First-principles data

| Formula | Case | Functional | Shortest Mo–O bond distance to the ligand's carboxyl O [Å] | Longest bond distance between Mo and a carboxyl O of the ligand [Å] | Shortest bond length from Mo to oxo [Å] | Longest bond length from Mo to oxo [Å] | Mo–O(hydroxide) bond distance [Å] |
|---|---|---|---|---|---|---|---|
| [MoO$_{2}$(C$_{2}$H$_{2}$O$_{4}$)(C$_{2}$O$_{4}$)(OH)]⁻ anion in water | distorted octahedral, singlet, ligand bound by 3 carboxyl O, protonated at carboxyl O ×2; ligand, in any protonation state: oxalate | B3LYP-D4/C-PCM with no outer waters | 2.044 | 2.556 | 1.692 | 1.704 | 1.946 |